DFT results

Formula  Symmetry  Functional  Remark  Highest Γ-point phonon frequency [cm^-1]
CaAlH5  P21/c  r2SCAN meta-GGA  without LO-TO splitting  1804
Ti2Pt2InBi  #122  r2SCAN meta-GGA  without LO-TO splitting  250
AlAsO3  #148  r2SCAN+rVV10  without LO-TO splitting  810
L21 Co2TiGa  -  r2SCAN meta-GGA  without LO-TO splitting  290
Sc3TaO7  Cmcm  r2SCAN meta-GGA  has imaginary modes; without LO-TO splitting  937
CuAl2-type Zr2Rh  -  r2SCAN meta-GGA  has imaginary modes; without LO-TO splitting  201
SrAl2O4  #5  r2SCAN meta-GGA  without LO-TO splitting  923
PbGe4O9  C2  r2SCAN meta-GGA  without LO-TO splitting  918
sulvanite-type Cu3NbTe4  -  r2SCAN+rVV10  without LO-TO splitting  264
Ti3W(PO4)6  R3  r2SCAN meta-GGA  without LO-TO splitting  1280
MgZnMn4S8  #119  r2SCAN meta-GGA  without LO-TO splitting  375
Cu3B7O13I  #219  r2SCAN meta-GGA  has imaginary modes; without LO-TO splitting  1228